First-principles data

Compound & System & Functional & Remark & Result \\
\hline
the asymmetric 46.4° grain boundary (12 -11 5)/(16 -3 -5) (Σ29) in bcc Mo & - & r2SCAN + Landauer transport & this method missed its lab check & specific resistance 0.968 fΩ m²; average reflection probability R for electrons incident from the (12 $\bar{1}$1 5) grain 53.1 %; average reflection probability R for electrons incident from the (16 $\bar{3}$ $\bar{5}$) grain 54.5 %; Landauer G/A 0.5560 ×10¹⁵ S/m² \\
the Σ99 (771)[1-10] symmetric tilt grain boundary in fcc Ag & - & PBEsol + Landauer transport & the same calculation in r2SCAN missed its lab check; a lower structure may exist; may depend on the cell's size; the boundary changed form in its last relaxation & specific resistance 0.175 fΩ m²; electron reflection coefficient R (mean) 13.7 %; Landauer G/A 0.7791 ×10¹⁵ S/m² \\
fcc Cu(111) / D513 Cu2Al3(11-20) junction & layers listed bottom to top, 20:3 commensurate supercell, up to 1.6% strain, close-packed directions misaligned by 13° between successive crystals & r2SCAN + Landauer transport & this method missed its lab check on sharp joins of pure metals; an idealized interface & specific resistance 1.10 fΩ m²; electron reflection coefficient R (mean), bottom Cu side incidence 63.1 %; ⟨R⟩ from the top Cu$_2$Al$_3$ side 27.4 %; Landauer G/A 0.4125 ×10¹⁵ S/m² \\
Σ5 (110)/(7-10)[001] asymmetric tilt grain boundary in fcc Ir & - & r2SCAN + Landauer transport & this method missed its lab check; may not be converged & specific resistance 0.683 fΩ m²; average reflection probability R for electrons incident from the (110) grain 57.8 %; average reflection probability R for electrons incident from the (7$\bar{1}$0) grain 58.2 %; Landauer G/A 0.8490 ×10¹⁵ S/m² \\
NiAl(110)/TaN(111)/NiAl(110) sandwich with CsCl-type NiAl and 3 atomic planes of Ta-terminated rock-salt TaN & stack listed bottom to top, 8:11:8 surface unit cells, maximum strain 2.4%, twist between close-packed rows of successive crystals 8° then 8° & PBEsol + Landauer transport & the same calculation in r2SCAN missed its lab check on sharp joins of pure metals; an idealized interface & specific resistance 1.60 fΩ m²; electron reflection coefficient R (mean) 62.4 %; Landauer G/A 0.3887 ×10¹⁵ S/m² \\
F-decorated interface (7.1 F/nm²) between two (110)-oriented C11b WSi$_2$ crystals & sequence from the lowest layer up, close-packed atomic rows parallel to each other & PBEsol + spin-orbit coupling + Landauer transport & the same calculation in r2SCAN missed its lab check on sharp joins of pure metals; an idealized interface; sensitive to the cell, as the crystal has few channels; a lower structure may exist & specific resistance 11.5 fΩ m²; electron reflection coefficient R (mean) 60.5 %; Landauer G/A 0.05257 ×10¹⁵ S/m² \\
the Σ7 (321)[-111] symmetric tilt grain boundary in fcc Al & - & PBEsol + Landauer transport & the same calculation in r2SCAN missed its lab check & specific resistance 0.326 fΩ m²; electron reflection coefficient R (mean) 32.5 %; Landauer G/A 0.9978 ×10¹⁵ S/m² \\
nickel in place of aluminum at an asymmetric 52.2° Σ75 (3 $\bar{4}$ 0)/(2 $\bar{1}$1 10) grain boundary in NiAl with the CsCl structure & antisites at 3.25 at./nm² in the lowest-energy distribution found & LAK + Landauer transport & the same calculation in r2SCAN missed its lab check on pure metals' clean boundaries; may depend on the cell's size; may not be converged & specific resistance 0.812 fΩ m²; average reflection probability R for electrons incident from the (3 $\bar{4}$ 0) grain 45.2 %; average reflection probability R for electrons incident from the (2 $\bar{1}$1 10) grain 45.8 %; Landauer G/A 0.5607 ×10¹⁵ S/m² \\